tantalum aluminum germanide (Ta4AlGe) [I422], (100)-oriented surface, 12.5 Å thin film by HSE06 → density of states within about 0.2 eV of the Fermi energy 0.473 states/eV per atom
CoPt3Ni3 [R3m], (11-20) surface, 6.6 Å film by LDA → work function Φ 4.94 eV
Y2ScZn intermetallic [P4mm] by HSE06 (remark: doubtful: it includes the strain energy of another functional's geometry) → formation energy per atom -0.17 eV atom⁻¹
BaMgAu intermetallic [P4/nmm], (101)-oriented surface, 7.9 Å thin film by r2SCAN → density of states within about 0.2 eV of the Fermi energy 0.685 states/eV per atom
WCuAl intermetallic [P3_112], (0001)-oriented surface, 10.6 Å thin film by HSE06 → density of states within about 0.2 eV of the Fermi energy 0.464 states/eV per atom
Fe3PtPdNi3 intermetallic [P4mm], Co at the Pd position, substituted fraction x = 1/4 by PBEsol → substitution energy E_sub 0.01 eV
BaCa2OSb2Sr [I4mm] by MACE-MPA-0 (machine-learned potential) → G_Hill 27.60 GPa, VRH Young's modulus 68.17 GPa, elastic stiffness coefficient c11 78.08 GPa, elastic stiffness coefficient c12 31.43 GPa, elastic stiffness coefficient c13 22.44 GPa, elastic stiffness coefficient c33 77.82 GPa
Ca4MgS5 [Immm] by r2SCAN → unit-cell edge length a 3.953 angstrom, lattice parameter b 5.642 angstrom, c-axis length 19.81 angstrom, mass density 2.593 g/cm^3, avg. NN distance rNN 2.765 angstrom, average distance between S and its 6 nearest neighbours 2.807 angstrom
Cu3AsS4 [P-43m], Ge substituting for S, 1 in 16 by HSEsol (remark: doubtful: the average over energy may be far from the value at the Fermi level itself, and can even change the other way) → density of states within about 0.4 eV of the Fermi energy 0.201 states/eV per atom
Sr3V2O8 [R-3m], Na substituting for V, 1 in 4 by DD-r2SCANH → total magnetization of the cell 4 μB, maximum local spin moment 0.996 μB
scandium niobium oxide (ScNb2O6) [P2_1/c], (001)-oriented surface, 11.3 Å thin film by MS-B86bl → valence band maximum below the vacuum level 4.75 eV
Sr2La3ScSn2O12 [R3] by MACE-MPA-0 (machine-learned potential) → V/N 15.0 Å³/atom
RuCuZn2 intermetallic [Fm-3m], (110)-oriented surface, 6.2 Å thin film by rev-vdW-DF2 → work function Φ 4.97 eV
Sc2RuZn2 intermetallic [I4/mmm], (101)-oriented surface, 12.6 Å thin film by HSE06 (remark: doubtful: it includes the strain energy of another functional's geometry) → E_surf 1.83 J/m2
GaGeSe [R-3m], neutral Ga-on-Ge antisite, 24-atom cell, from the pure elements by r2SCAN+D3(BJ) → E_f 0.53 eV
hafnium titanium nitride (Hf3TiN2) [Amm2] by PBEsol → density of states within about 0.4 eV of the Fermi energy 0.455 states/eV per atom
CdI2-type HfTe2, neutral missing Hf atom, 27-atom supercell by rev-vdW-DF2 → density of states within about 0.4 eV of the Fermi energy 0.398 states/eV per atom
KGeO6I [P312], (11-20) surface, 5.0 Å film by r2SCAN+rVV10 → electron affinity (EA) 4.47 eV
Bi2Ge2O7 [C2/m], Se at the O position (site 2 of 3), substituted fraction x = 1/21 by r2SCAN (remark: doubtful) → lattice parameter b 9.111 angstrom
MgBe2Zn2S5 [R3m], Ga substituting for Zn (site 2 of 2), 1 in 6 by PBEsol (remark: doubtful: the moment doesn't fit the electron count, so bands are partly filled on this k-mesh) → total magnetization of the cell 0.875 μB, maximum local spin moment 0.200 μB
Mg2NiCu intermetallic [Fm-3m] by PBEsol → density of states within about 0.2 eV of the Fermi energy 0.420 states/eV per atom, average band velocity magnitude at EF 7.894 10⁵ m/s, G_Hill 38.20 GPa, VRH Young's modulus 99.96 GPa, elastic stiffness coefficient c11 106.4 GPa, elastic stiffness coefficient c12 77.27 GPa
P3SbSn2Sr4 [Cm] by r2SCAN → formation energy per atom -0.93 eV atom⁻¹
zirconium tantalum carbide (Zr3Ta5C8) [C2/m], neutral missing Zr atom (site 2 of 2), 48 atoms per supercell, pure elements as reference by r2SCAN+SOC (remark: doubtful: it includes the strain energy of another functional's geometry) → E_f 6.19 eV
Rb3AuSn4 [Pmmn], (100) surface, 10.6 Å film by r2SCAN → electron affinity (EA) 2.86 eV